{"formula": "the reaction Ru(EtCp)(dmpd)* → Ru(EtCp)* + dmpd* on Ru(0001) precovered with 10.1 H per nm²", "case": "1.59 nm² cell, dmpd: 2,4-dimethylpentadienyl", "xc": "optB88-vdW//rev-vdW-DF2", "remark": "the same calculation in rev-vdW-DF2 missed its lab check on clean surfaces' barriers; the search may have missed a lower arrangement of the layer; only an estimate, as no saddle converged; further bonds break past the saddle", "activation energy (Ea) relative to the adsorbed reactant state [eV]": 0.80}
{"formula": "the reaction MoO(OH)Br2* → MoOBr2* + OH* on Mo(111)", "xc": "optB88-vdW//rev-vdW-DF2", "remark": "the same calculation in rev-vdW-DF2 missed its lab check", "activation energy (Ea) relative to the adsorbed reactant state [eV]": 0.25}